Calculated properties

AlH3I* → AlH3* + I* step on Al-terminated D0₂₃-ZrAl3(110)
functional: harmonic transition-state theory on r²SCAN+rVV10//rev-vdW-DF2
remark: the same calculation in rev-vdW-DF2 missed its lab check on barriers
log10 of the forward rate coefficient in s⁻¹ at 200 °C: 11.5
log10 of the forward rate coefficient in s⁻¹ at 300 °C: 11.6
log10 of the forward rate coefficient in s⁻¹ at 400 °C: 11.7
log10 of the backward rate constant in site⁻¹ s⁻¹ at 300 °C and unit coverages: 8.3

Al(acac)Cl* → Al(acac)* + Cl* on the Al/Ru-terminated RuAl(110) surface, acac: acetylacetonate
functional: harmonic transition-state theory on RPBE//rev-vdW-DF2
log10 of the forward rate coefficient in s⁻¹ at 200 °C: 13.0
log10 of the forward rate coefficient in s⁻¹ at 300 °C: 13.1
log10 of the forward rate coefficient in s⁻¹ at 400 °C: 13.1
log10 of the backward rate constant in site⁻¹ s⁻¹ at 300 °C and unit coverages: 7.1

SiF4* → SiF3* + F* on Co/Si-terminated CoSi2(110)
functional: harmonic transition-state theory on r²SCAN+rVV10//rev-vdW-DF2
remark: the same calculation in rev-vdW-DF2 missed its lab check on barriers
log10 of the forward rate coefficient in s⁻¹ at 200 °C: 2.9
log10 of the forward rate coefficient in s⁻¹ at 300 °C: 4.4
log10 of the forward rate coefficient in s⁻¹ at 400 °C: 5.5
log10 of the backward rate constant in site⁻¹ s⁻¹ at 300 °C and unit coverages: 0.5
log10 of the reaction probability per incident gas molecule at 300 °C: -8.0

the reaction Al(acac)Cl2* → AlCl2* + acac* on Al/Cu-terminated θ-CuAl2(101), acac: acetylacetonate
functional: harmonic transition-state theory on r²SCAN+rVV10//rev-vdW-DF2
remark: the same calculation in rev-vdW-DF2 missed its lab check on barriers; DFT didn't follow the whole path
log10 of the forward rate coefficient in s⁻¹ at 200 °C: 11.0
log10 of the forward rate coefficient in s⁻¹ at 300 °C: 11.7
log10 of the forward rate coefficient in s⁻¹ at 400 °C: 12.2
log10 of the backward rate constant in site⁻¹ s⁻¹ at 300 °C and unit coverages: 12.5
log10 of the reaction probability per incident gas molecule at 300 °C: 0.0

reaction Rh(cyclo[CH2CHCHCHCHCH])(MeCp)* → Rh(MeCp)* + cyclo[CH2CHCHCHCHCH]* on Rh(100)
functional: harmonic transition-state theory on RPBE//rev-vdW-DF2
remark: a bond is so stretched that an adsorbate may be little more than its pieces; the barrier may be too low, as DFT didn't follow the whole path
log10 of the forward rate coefficient in s⁻¹ at 200 °C: 6.8
log10 of the forward rate coefficient in s⁻¹ at 300 °C: 7.8
log10 of the forward rate coefficient in s⁻¹ at 400 °C: 8.5

the reaction CoCp(CO)2* → Co(CO)2* + (Cp)* on Co/Si-terminated CoSi(100) precovered with 5.1 I per nm², 1.56 nm² cell
functional: harmonic transition-state theory on RPBE//rev-vdW-DF2
remark: DFT didn't follow the whole path; may be too fast, as any rise to the separated fragments isn't counted; the reactant is unbound in this method, so this means little
log10 of the forward rate coefficient in s⁻¹ at 200 °C: -2.5
log10 of the forward rate coefficient in s⁻¹ at 300 °C: 0.2
log10 of the forward rate coefficient in s⁻¹ at 400 °C: 2.2

surface step MoBr4* + Al* → MoBr3* + AlBr* on an Mo(110) slab carrying 14.3 preadsorbed Al atoms per nm², 1.12 nm² of surface per periodic cell
functional: harmonic transition-state theory on RPBE//rev-vdW-DF2
remark: it may split as it lands; may be too fast, as any rise to the separated fragments isn't counted
log10 of the forward rate constant in site⁻¹ s⁻¹ at 200 °C and unit coverages: 9.6
log10 of the forward rate constant in site⁻¹ s⁻¹ at 300 °C and unit coverages: 10.2
log10 of the forward rate constant in site⁻¹ s⁻¹ at 400 °C and unit coverages: 10.6

the reaction Ni(Me-amd)* → Ni* + Me-amd* on Ni/Si-terminated NiSi(010) (axes b < a < c), Me-amd: N,N'-dimethylacetamidinate
functional: harmonic transition-state theory on rev-vdW-DF2
remark: this method missed its lab check on barriers; the barrier may be too low, as DFT didn't follow the whole path
log10 of the forward rate coefficient in s⁻¹ at 200 °C: 8.0
log10 of the forward rate coefficient in s⁻¹ at 300 °C: 8.9
log10 of the forward rate coefficient in s⁻¹ at 400 °C: 9.6
log10 of the backward rate constant in site⁻¹ s⁻¹ at 300 °C and unit coverages: 6.7

reaction Ni(dmap)2* → Ni(CH3N(CH3)CH2C(CH3)O)(dmap)* + H* on Al-terminated Ni2Al3(10-11), dmap: 1-dimethylamino-2-propoxide
functional: harmonic transition-state theory on rev-vdW-DF2
remark: this method missed its lab check on barriers
log10 of the forward rate coefficient in s⁻¹ at 200 °C: 0.5
log10 of the forward rate coefficient in s⁻¹ at 300 °C: 2.9
log10 of the forward rate coefficient in s⁻¹ at 400 °C: 4.5
log10 of the reaction probability per incident gas molecule at 300 °C: 0.0

Si2H6* + Br* → SiH3SiH2* + HBr* step on Si-terminated TaSi2(10-12) bearing a Br precoverage of 7.9 atoms per nm², 1.53 nm² of surface per periodic cell
functional: harmonic transition-state theory on rev-vdW-DF2
remark: this method missed its lab check on clean surfaces' barriers; the surface itself rearranges; it may split as it lands; the layer rearranges into a higher form than its reference, and a lower one may exist; an adsorbed state may be short-lived; the layer has a lower arrangement that the search missed; the barrier may be too high, as the path starts above the reactants' lowest state; may include a further rebuilding of the surface
log10 of the forward rate constant in site⁻¹ s⁻¹ at 200 °C and unit coverages: -5.9
log10 of the forward rate constant in site⁻¹ s⁻¹ at 300 °C and unit coverages: -3.0
log10 of the forward rate constant in site⁻¹ s⁻¹ at 400 °C and unit coverages: -1.0

the reaction CH3OH* → CH3* + OH* on Ru(0001) precovered with 1.3 PhEt per nm², 1.59 nm² cell, PhEt: ethylbenzene
functional: harmonic transition-state theory on r²SCAN+rVV10//rev-vdW-DF2
remark: the same calculation in rev-vdW-DF2 missed its lab check on clean surfaces' barriers; only an estimate, as no saddle converged
log10 of the forward rate coefficient in s⁻¹ at 200 °C: 1.1
log10 of the forward rate coefficient in s⁻¹ at 300 °C: 3.0
log10 of the forward rate coefficient in s⁻¹ at 400 °C: 4.3
log10 of the backward rate constant in site⁻¹ s⁻¹ at 300 °C and unit coverages: -5.9
log₁₀ of the reaction probability per gas-surface collision at 300 °C, without blocking by the layer: -6.8

the reaction SiH2I2* → SiH2I* + I* on Si-terminated C54-TiSi2(111) precovered with 3.9 (Cp) per nm², 1.82 nm² cell
functional: harmonic transition-state theory on optB88-vdW//rev-vdW-DF2
remark: the same calculation in rev-vdW-DF2 missed its lab check on clean surfaces' barriers; an adsorbed state may be short-lived; it may split as it lands; the layer has a lower arrangement that the search missed; the barrier may be far too high, as the top wasn't joined to the reactant; no saddle, as the path falls straight to the products
log10 of the forward rate coefficient in s⁻¹ at 200 °C: 0.3
log10 of the forward rate coefficient in s⁻¹ at 300 °C: 2.3
log10 of the forward rate coefficient in s⁻¹ at 400 °C: 3.6